First-principles data

When the reaction Si-N + H2O → Si-OH + H-N of one molecule with one Si-N bond in hydrogenated amorphous silicon carbonitride (a-SiCN:H, 39 at.% H, Si36N22C28H54 cell) (one 1.75 Å bond picked for low TS energy and forming Si–N–Si angles of 113° and 122°, with 1 H and 3 N on the attacked Si and 3 Si on the leaving N) is calculated with r2SCAN+rVV10 (remark: not checked against measurements; the glass is a bond-switching model), the energy of the molecule beside the bond before it reacts (relative to the free gas and the empty glass) is -0.39 eV. We ran CCSD(T)//ωB97X-D3(BJ) on the gas-phase ion-pair process e⁻ + TaCl3(NH2) → TaCl3⁺ + NH2⁻ + e⁻ (remark: not checked against measurements) and found that its thermochemical threshold energy at 0 K is 10.87 eV. We ran PBEsol on GaN (wurtzite), Zn content 8.33% and Hf content 8.33% of cation sites ((0001) thin film under -2% biaxial strain, one quasirandom Ga40Zn4Hf4N48 supercell) (remark: not checked against measurements) and found that its longitudinal sound speed along c at open circuit is 7.36 km/s. When substitutional Ge on the Mg site (Ge_Mg) in magnesium oxide MgO (uncharged) is calculated with PBEsol (partly with r2SCAN force constants) + T-matrix and Boltzmann transport (remark: the same calculation in r2SCAN missed its lab check), the threshold defect concentration (lowering the lattice thermal conductivity at 300 K by 10%) is 2.9e+19 cm⁻³ and the threshold defect concentration (lowering the lattice thermal conductivity at 300 K by 50%) is 4.7e+20 cm⁻³. When pyrrole adsorbed on Si(100)-(2×1), with one Cl on each dimer atom (intact molecule, surface coverage 0.85 nm^-2) is calculated with RPBE-D3//r2SCAN+rVV10 (remark: not checked against measurements), the adsorption energy (negative if bound) is -0.28 eV. We ran PW6B95-D3(BJ)//ωB97X-D3(BJ) on the reactant complex of the gas-phase oxidative addition Ir(acac)(CO) + H2O → IrH(acac)(OH)(CO) (singlet; acac: acetylacetonate) (remark: not checked against measurements) and found that its enthalpy at 298 K relative to the separated reactants is -119.2 kJ/mol. We ran r²SCAN on fluorine incorporated in place of oxygen in a low-density amorphous InGaZnO4 network (mass density 4.75 g/cm³) (charge -1, as a fluoride ion, with two electrons trapped near it, with F bonded to Ga at 1.85 Å, Zn at 2.09 Å, Zn at 2.35 Å) (remark: a learned potential made the glass; in a larger cell the conduction band may take its electrons) and found that its highest harmonic wavenumber of the defect's atoms, with the host held is 464 cm-1 and its Bader charge of that F is -0.79 e. When gaseous NbOF3 (name: trifluorooxoniobium) is calculated with binary-encounter-Bethe (BEB) theory on Hartree-Fock orbitals with an ωB97M-V threshold (remark: not checked against measurements; Hartree-Fock's electronic state may differ from DFT's), the peak total electron-impact ionization cross section is 7.40 Å² and the electron energy at the peak of the ionization cross section is 116 eV. We ran PBE0-D3(BJ) on the gas-phase reaction Te(iPr)Cl → TeCl + iPr (remark: spin-orbit coupling is treated only roughly) and found that its bond dissociation enthalpy at 298 K is 200.0 kJ/mol and its reaction entropy at 298 K and 1 bar is 168 J/(mol K). When *Rh(C2H5)Cl2 + *H → *RhCl2 + *C2H6 on Rh(111) is calculated with RPBE//rev-vdW-DF2, the activation barrier from the separately adsorbed reactants is 0.63 eV. When bond cleavage in MoNCl* yielding MoN* and Cl* on the Mo/N-terminated (001) facet of β-phase Mo2N is calculated with rev-vdW-DF2 (remark: this method missed its lab check; the saddle has no imaginary mode on a rigid slab), the activation barrier from the adsorbed reactant is 0.72 eV. When a surface Ru atom (bonded to 6 Al and 4 Ru, and to C of the adsorbate; 0.1 Å above the adsorbate-free surface's top heavy atom; one of 2 alike) beside intact adsorbed thiophene on clean RuAl(110) surface (adsorbed at a surface density of 1.00 × 10¹⁴ per cm²) is calculated with r2SCAN on r2SCAN+rVV10 geometries (remark: at best metastable, as a reacted form is lower), the Bader charge of Ru (ground state) is -1.42 e, the Bader charge of Ru (with the core hole, counting its charge) is -1.32 e and the range of the initial-state Ru 3d5/2 shifts over the like atoms (highest less lowest) is 0.06 eV.